ZnCd<sub>4</sub>SSe<sub>4</sub> (Imm2) by Stillinger-Weber (force field) => volume 26 Å³ per atom
CdZn<sub>5</sub>S<sub>5</sub>Se (P3m1) by HSEsol => volume 21 Å³ per atom
LiScTe<sub>2</sub> (P-3m1) by LDA => calculated band gap 0.2 eV
VW<sub>2</sub>NbC<sub>4</sub> (Cmmm) by r²SCAN+SOC => density of states within about 0.2 eV of the Fermi level 0.471 states/eV per atom